First-principles data

Al/Ni-terminated D513 Ni2Al3(10-10) with a flat, clean surface, cut with its top layer 1.16 Å above the next (Al/Ni) layer, primitive surface cell by r²SCAN (remark: not checked against measurements) => fraction of electrons reflected into another band 0.31
cubic elemental rhodium (Rh) (space group Fm3̄m, No. 225), (111)[1̄1̄2] shear loading, all other σ_ij = 0 by r²SCAN => true shear stress (at 1.4% shear strain) 2.05 GPa, true shear stress (at 3.5% shear strain) 5.17 GPa, true shear stress (at 7% shear strain) 10.3 GPa, true shear stress (at 10.5% shear strain) 14.9 GPa, true shear stress (at 14% shear strain) 18.5 GPa, true shear stress (at 17.5% shear strain) 20.3 GPa
the sublimation Al2(NEt2)2(tBu)2Cl2(s) → Al2(NEt2)2(tBu)2Cl2(g), molecular crystal, space group P-1, 1 formula unit per primitive cell, hypothetical packing copied from the Ga analogue by rev-vdW-DF2 (remark: this method missed its lab check on differences between like compounds; probably too high, as the crystal has no thermal expansion or disorder) => sublimation entropy at 298 K and 1 bar 235 J/(mol K)
zinc-blende BP (space group F-43m), W on B's site, charge +1, 2 unpaired electrons, no free-carrier scattering by r²SCAN + T-matrix and Boltzmann transport (remark: this method missed its lab check on dopants that give free carriers; leaves out scattering by the defect's spin or reorientation) => threshold defect concentration (lowering the lattice thermal conductivity at 300 K by 10%) 1.1e+18 cm⁻³, threshold defect concentration (lowering the lattice thermal conductivity at 300 K by 50%) 1.9e+19 cm⁻³
hydroxyl-terminated monoclinic HfO₂(1̄11) with 2.3 terminal and 2.3 bridged OH per nm², band of the bend of OH bonded to two Hf (the highest in wavenumber of 5 such; 2 modes per cell) at the reacting site after the step (O)2HfCl2* + H2O → (O)2HfCl(OH)* + HCl (earlier: HfCl4 binds at O-H and loses Cl as HCl, then the grafted group loses Cl as HCl to another O-H), slab model with a cell area of 1.3 nm² by rev-vdW-DF2 (remark: such values missed their lab check in r2SCAN+rVV10; the product may have lower forms) => harmonic wavenumber (intensity-weighted mean) 1067 cm-1
reaction [Ga(C₃H₂O₄)(H₂O)₄]⁺(aq) ⇌ [Ga(C₃H₂O₄)(OH)(H₂O)₃](aq) + H⁺(aq), ligand, in any protonation state: malonate by ωB97M-V/SMD//B3LYP-D4 with 12 explicit outer waters (remark: this method missed its lab check; the method's mean absolute error on like measurements is 1.6 log units) => pKa at 25 °C 4.9, standard Gibbs energy of reaction at 25 °C 28.1 kJ/mol
InGaZnO₄ (amorphous, low density, 4.75 g/cm³), O atom (neighbours Ga at 1.86 Å (which has 3 O), Zn at 2.01 Å (4 O), In at 2.22 Å (5 O); 3.04 Å from the defect) at an O vacancy (charge +1; the missing O was bonded to 2 In and 1 Ga; nearest metals Ga at 1.8 Å, In at 2.3 Å, In at 2.6 Å, Zn at 2.7 Å and Ga at 3.1 Å) by HSE06 on r²SCAN geometries (remark: not checked against measurements; a learned potential made the glass; this form is never the stable one in HSE06) => isotropic ¹⁷O hyperfine coupling -40.5 MHz, principal ¹⁷O hyperfine value (smallest in size) -27.2 MHz, principal ¹⁷O hyperfine value (middle in size) -27.8 MHz, principal ¹⁷O hyperfine value (largest in size) -66.5 MHz
zinc-blende Si₀.₅Ge₀.₅, substitutional Rh impurity at the Si site, ordered alloy, total magnetic moment 0 μB for q = +1 and 1 μB for q = 0 by HISS + one-dimensional multiphonon theory with HSE06 coupling (remark: the same atoms are lower as another defect; from an extrapolated curve; other routes probably dominate; such values missed their lab check badly, and real capture can be far faster) => direct multiphonon capture cross-section at 300 K (electron capture at charge +1) 3.9e-24 cm², direct multiphonon capture cross-section at 300 K (hole capture at charge 0) 1e-18 cm²
cubic AlIr (space group Pm3̄m, No. 221), freestanding 1.17-nm-diameter nanowire oriented along the [100] direction, 24-atom Al₁₂Ir₁₂ repeat unit, axial transport at 300 K by r²SCAN (remark: not checked against measurements) => ballistic conductance 11.4 G₀, ballistic conductance per cross-sectional area 0.820 ×10¹⁵ S/m², ratio to the bulk's ballistic conductance per area 2.54, ratio to the bulk's conductivity (at the same constant relaxation time) 2.70
CH3C(O)CHC(O)CHO adsorbed on Cu(111) by RPBE//rev-vdW-DF2 (remark: the same calculation in rev-vdW-DF2 missed its lab check) => formation energy (against CH4(g), H2O(g) and H2(g)) 9.46 eV
amorphous In-Ga-Zn oxide (In:Ga:Zn = 3:2:1), Ga atom (bonded to 5 O at 1.85 to 2.00 Å), defect-free, quenched sample 2 by LAK on r²SCAN geometries (remark: such values missed their lab check; a learned potential made the glass) => quadrupole coupling C_Q of ⁷¹Ga 17.8 MHz
bare Mo(110) slab, HfCl4 adsorbed on a full inhibitor layer of butanal (bound by butanal → C4H7O* + ½ H2; 5.9 per nm²), less one molecule per cell,, 1.54 nm² slab cell, gas phase at 10 Pa by transition-state theory on optB88-vdW//r²SCAN+rVV10 (remark: not checked against measurements; the adsorbed precursor has a lower state, perhaps behind a barrier; with estimated vibrations) => log10 of the equilibrium fractional coverage by the intact molecule, ignoring reactions (250 °C) -8.1
orthorhombic Ru₂Si (space group Pnma, No. 62), randomly distributed Ru_Si substitutional defects, 19% of Si sites, equivalent to 6.2 per 100 total lattice sites by r²SCAN on PBEsol geometries => rough share of the projected density of states at the Fermi level (on Si) 0.0 %, rough share of the projected density of states at the Fermi level (on Ru) 100 %
the gas-phase dissociation WH2F3⁺ → WH2F2⁺ + F by ωB97M-V//ωB97X-D3(BJ) (remark: not checked against measurements) => dissociation energy at 0 K 4.35 eV
gas-phase dissociation SnMeF3⁺ → SnMeF2 + F⁺ by ωB97M-V//ωB97X-D3(BJ) (remark: not checked against measurements) => dissociation energy at 0 K 10.76 eV
(100)-oriented δ-ZnCl₂ surface, reaction Zn(HCOO)* + Cl* + HCOOH(g) → Zn(HCOO)2* + HCl(g) at a top Zn atom (originally bonded to 4 Cl), in-plane supercell area: 1.82 nm2 by ωB97M-V//r²SCAN+rVV10 (remark: not checked against measurements) => reaction energy of the ligand's uptake 0.24 eV
tetragonal (P42/nmc) ZrO2 with Be on 6.25% of the cation sites and compensating vacancies on 3.12% of the O sites, stress-free, one quasi-random Zr30Be2O62 cell by r²SCAN+rVV10 (remark: this method missed its lab check) => mean static permittivity (at fixed strain) 37.5, lowest principal static permittivity (at fixed strain) 20.0, middle principal static permittivity (at fixed strain) 39.6, highest principal static permittivity (at fixed strain) 52.9
180° domain wall on the (213̄0) plane in wurtzite Al₀.₁₆₇Ga₀.₈₃₃N, array of kinks spaced 2.5 cells apart on an IDB*, wall moves as the kinks move, one random distribution of the atoms over 216 sites by LDA on r²SCAN+rVV10 geometries (remark: not checked against measurements) => wall energy 383 mJ/m²
isolated neutral Zn–Kr diatomic system, most stable electronic state found, E = 0 for the dissociated atoms by scalar-relativistic Hartree-Fock (remark: not checked against measurements) => interaction energy (1.2 Å apart) 53.59 eV, interaction energy (1.3 Å apart) 36.75 eV, interaction energy (1.4 Å apart) 25.52 eV, interaction energy (1.5 Å apart) 17.94 eV, interaction energy (1.6 Å apart) 12.78 eV, interaction energy (1.8 Å apart) 6.823 eV
H-terminated Ge(100)-(2×1) (one H per dimer atom), etch step (*Ge)2(*GeH)GeH + H2O(g) → (*Ge)2GeH(OH) + *GeH2 (H2O breaking the Ge-Ge dimer bond), lateral cell size: 1.28 nm² by HSE06-D3(BJ)//r²SCAN+rVV10 with a ωB97M-V cluster correction (remark: not checked against measurements) => adsorption energy before reaction (negative if bound) -0.19 eV, reaction energy (from the separated reactants to the product) 0.03 eV
amorphous In2O3, O atom (bonded to 4 In; 3.25 Å from the defect) at an O vacancy holding two H (charge 0; as two H on metals; the missing O was bonded to 4 In; nearest metals In at 2.0 Å, In at 2.2 Å, In at 2.3 Å, In at 2.6 Å and In at 3.7 Å) by HSE06 on r²SCAN geometries (remark: such values missed their lab check; a learned potential made the glass; the sign means little, as η is near 1) => quadrupole coupling C_Q of ¹⁷O -2.06 MHz
rutile-structured TiO₂ with 2 gallium substituted for titanium and 1 missing oxygen atom per 8 formula units, lowest-energy arrangement identified, zero stress, space group P1, ideal rutile cell setting with a ≤ b by GGA-PBEsol (remark: not checked against measurements) => lattice constant a 4.593 Å, lattice constant b 4.596 Å, lattice constant c 2.968 Å, volume per formula unit 31.32 Å³, largest deviation of a cell angle from 90° 1.9 degrees
cubic carbon (C) (space group Fd3̄m, No. 227), substitutional Li by DD-RSH-CAM => transition level above valence band (-2/-3) 4.50 eV, transition level below conduction band (-2/-3) 1.06 eV
gas-phase dissociation Se(OMe)2 → Se(OMe) + OCH3 by B2GP-PLYP-D3(BJ)//ωB97X-D3(BJ) (remark: not checked against measurements) => bond dissociation energy at 0 K 2.40 eV
amorphous Al2O3 with 7.2 OH per nm², surface Al atom (bonded to 5 O, and to Cl of the adsorbate; 2.0 Å below the adsorbate-free surface's top heavy atom) beside the adsorbed product of the step O-H* + HfCl4 → O-HfCl3* + HCl, coverage 0.90 per nm² by r²SCAN on r²SCAN+rVV10 geometries (remark: one small patch, and a learned potential made the glass; the surface is metastable, as it has a lower form; the product may have lower forms) => Bader charge of Al (ground state) 2.50 e, Bader charge of Al (with the core hole, counting its charge) 2.89 e
Cu2O(100) with 5.6 bridging OH per nm² (a model of copper's native oxide), reaction O-H* + MoF6 → O-MoF5* + HF, 1.43 nm² cell by rev-vdW-DF2//r²SCAN+rVV10 (remark: r2SCAN+rVV10 missed its lab check on barriers; a spin crossing wasn't calculated; a structure isn't fully relaxed; an electron probably moves on adsorption; the adsorbed molecule is an ion) => activation barrier (from the adsorbed state) 0.66 eV
unsupported 8-cation-layer ZrO₂ (100) slab cleaved from the tetragonal P42/nmc phase, (a, b, c) = (3.6, 3.6, 5.2) Å for indexing, 2:1 F-for-O exchange on both faces, 3 O replaced per face per 37 Å² cell by PBEsol on r²SCAN+rVV10 geometries (remark: not checked against measurements) => energy of the crystal that it was cut from relative to the bulk monoclinic (P21/c) phase 78.7 meV per cation
hydrogenated amorphous silicon carbonitride (SiCN:H) with 39% H (modelled as Si36N22C28H54), reaction Si-C + H2S → Si-SH + H-C of one molecule with one Si-C bond, at one 1.85 Å bond picked as typical, with the attacked Si bonded to 1 H, 1 N and 2 C, and the leaving C to 1 H and 3 Si at angles of 106°, 110° and 116° to the bond by r²SCAN+rVV10 (remark: this method missed its lab check on reaction energies; the glass is a bond-switching model) => reaction energy (from the free gas and the empty glass, negative if favourable) 1.26 eV
oxidative addition RhCl(CO)(g) + HCl(g) → RhHCl₂(CO)(g) by ωB97M-V//ωB97X-D3(BJ) (remark: this method missed its lab check on activation energies) => activation enthalpy at 298 K (from separated reactants, triplet path) 52.2 kJ/mol
the aqueous cleavage of the Ge-O bond of GeH3-OH by H3PO4, 3 further explicit waters, etchant at 1 mol/L, associative path by ωB97M-V/SMD//B3LYP-D4 (remark: this method missed its lab check) => Gibbs energy barrier at 25 °C (largest rise from the reactants or any minimum reached first) 54.1 kJ/mol, log10 of the Eyring rate per bond in s⁻¹ (25 °C, 1 mol/L of etchant) 3.3, log10 of the second-order Eyring rate constant per bond in L mol⁻¹ s⁻¹ (25 °C, dilute limit) 3.3
[Ga(H₂O)₆]³⁺ + CH₄N₂O ⇌ [Ga(CH₄N₂O)(H₂O)₅]³⁺ + H₂O in water, ligand, in any protonation state: urea by ωB97M-V/SMD//B3LYP-D4 with no outer waters (remark: this method missed its lab check; the method's mean absolute error on like measurements is 8.1 log units) => log10 of the binding constant at 25 °C 2.9, standard Gibbs energy of reaction at 25 °C -16.6 kJ/mol
cubic scandium trialuminide (Al₃Sc) (space group Pm3̄m, No. 221), one Cl atom captured by the Sc monovacancy, Cl neighboring 12 Al, incl. Sc vacancy formation, μ_Cl from Cl₂(g), μ_Sc from pure Sc by PBEsol on rescaled r²SCAN geometries (remark: not checked against measurements) => solution energy (without zero-point energy) 2.72 eV, solution energy (with zero-point energy from r2SCAN) 2.73 eV